| compound | space group | method | remark | result |
|---|---|---|---|---|
| Ga4In3Zn2 | C2/m | r2SCAN | - | ρλ along the worst axis 12.1 ×10⁻¹⁶ Ω m² |
| PaTlKI6 | P-31c | r2SCAN+rVV10 | - | electric field gradient (EFG) Vzz at iodine nuclei 14.8 ×10²¹ V/m²; I-site field-gradient asymmetry parameter 0.57; I NQCC (absolute value) 246 MHz; highest NQR transition frequency for I 69.7 MHz |
| PmAgCs2I6 | P-3m1 | r2SCAN+rVV10 | 4f levels left out | distance to the convex hull 0.0 meV per atom; density ρ 4.98 g/cm³; formation energy with SOC -1.443 eV per atom |
| CdRbSbF6 | P3 | r2SCAN shifted to the HSE06 gap | - | n(E ⊥ c) at 589 nm 1.65; refractive index for 589 nm light polarised parallel to the c-axis 1.56 |
| Ga5Ru6V | Immm | r2SCAN | metallic, and in good metals electrons carry most of the heat | ratio of bulk modulus to shear modulus 2.22; longitudinal wave velocity 6.04 km/s; shear-wave speed cs 3.20 km/s; mean sound speed 3.58 km/s; θ_Debye 449 K; minimum phonon thermal conductivity 1.2 W/m·K |
| Cr2S2IBr | Pmm2 | r2SCAN+rVV10 | - | Br NQCC (absolute value) 161 MHz; highest NQR transition frequency for Br 80.9 MHz |
| AlLa5Se4 | I4/m | r2SCAN+rVV10 | - | ⟨V_Bader⟩(La) 24.3 Å³; ⟨V_Bader⟩(Al) 36.6 Å³; ⟨V_Bader⟩(Se) 33.3 Å³ |
| BiSmNa2Se4 | P2/m | r2SCAN+rVV10 | - | ⟨V_Bader⟩(Na) 9.6 Å³; ⟨V_Bader⟩(Sm) 18.6 Å³; ⟨V_Bader⟩(Bi) 23.2 Å³; ⟨V_Bader⟩(Se) 37.3 Å³ |
| PdRh9Mo2 | P4/mmm | r2SCAN | - | ⟨V_Bader⟩(Mo) 12.3 Å³; ⟨V_Bader⟩(Rh) 14.4 Å³; ⟨V_Bader⟩(Pd) 14.5 Å³ |
| TiZnBi2O6 | P4mm | r2SCAN+rVV10 | - | effective mass of holes in the a–b plane 0.83 mₑ |
| CaRhAl5 | P4/mmm | r2SCAN | - | ⟨V_Bader⟩(Ca) 12.5 Å³; ⟨V_Bader⟩(Rh) 37.4 Å³; ⟨V_Bader⟩(Al) 15.3 Å³ |
| CuIrLaGe2 | I-4m2 | r2SCAN | - | atomic volume 18.6 Å³/atom |
| ZrBa2S4 | P21/m | r2SCAN+rVV10 shifted to the HSE06 gap | - | lowest photon energy with direct absorption coefficient α_dir ≥ 1 μm⁻¹ 3.54 eV; calculated onset energy in excess of the band gap Eg 0.24 eV; lowest photon energy with direct absorption coefficient α_dir ≥ 10 μm⁻¹ 4.00 eV; direct absorption coefficient at 589 nm 0.00 per μm; ideal solar cell efficiency for a 0.5 μm thick absorber with direct absorption only 1.0 % |
| SrGaSn2 | C2/c | r2SCAN | - | electron occupation of the 5p subshell per tin atom 2.8; centroid of the occupied Sn 5p PDOS (EF = 0) -2.48 eV |
| Ce2OSe2 | Ibam | r2SCAN | - | formation energy -2.78 eV per atom |
| Cu4Pt5Fe | P4/mmm | r2SCAN | - | ⟨V_Bader⟩(Fe) 9.7 Å³; ⟨V_Bader⟩(Pt) 17.1 Å³; ⟨V_Bader⟩(Cu) 10.1 Å³ |
| PtLi2Si3 | P63/mmc | r2SCAN | - | colour parameter L* 79; color coordinate a* 1; yellowness (b*) 0.00; metric chroma C*ab 1 |
| C6H8N2O2 | P-1 | r2SCAN+rVV10 | - | formation energy -0.37 eV per atom |
| GdHBrCl | P-6m2 | r2SCAN+rVV10 shifted to the HSE06 gap | - | long-wavelength index of refraction 1.97; ion-clamped dielectric constant 3.88; refractive index at 589 nm 2.01; long-wavelength Δn 0.086; Δn(589 nm) 0.096; Abbe value 35 |
| Sn2(BF4)F3 | Pnma | r2SCAN+rVV10 | - | C11 20.1 GPa; C12 14.8 GPa; C13 18.2 GPa; C22 59.1 GPa; C23 12.3 GPa; C33 29.0 GPa |
| TiYAs | P4/nmm | r2SCAN | - | net magnetization 0.20 μB/atom |
| AlInHf4N2 | P-6m2 | r2SCAN | metallic, and in good metals electrons carry most of the heat | ratio of bulk modulus to shear modulus 1.50; longitudinal wave velocity 5.19 km/s; shear-wave speed cs 3.08 km/s; mean sound speed 3.42 km/s; θ_Debye 402 K; minimum phonon thermal conductivity 0.99 W/m·K |
| Ba2Ag4SnGe3 | P-4m2 | r2SCAN | - | free-carrier plasma energy without interband screening 4.78 eV; unscreened plasma energy (minimum over polarisation directions) 3.77 eV; energy of the lowest-lying plasmon 11.49 eV; plasmonic quality factor −ε1/ε2 at 633 nm 0.66; solar absorptance of an opaque sample 39 %; T_vis of a 10 nm film 51 % |
| Np2PaNa3S6 | C2/m | r2SCAN | - | calculated energy gap for the semiconducting spin direction 3.39 eV |